optB88-vdW run on rhombohedral ordered Mg0.8Hg0.2S0.4Se0.6 in R3m, no. 160 finished: electron band mass = 0.14 m₀
r2SCAN meta-GGA run on alpha-dilithium oxide, ε_[111] = +1.5%, uniaxial finished: electron band mass = 0.52 m₀